Simulation summary

According to r²SCAN, Mn at the (310)[001] Σ5 STGB of bcc Mo (substitutional at Mo site, 3.19 solute atoms/nm²) has a nearest-neighbour Mn–Mo spacing (minimum) of 2.50 Å, a Bader-analysis charge state of the manganese solute (negative = electrons gained) of 0.15 e and an increase in normal expansion over the pure, solute-free grain boundary of -0.06 Å.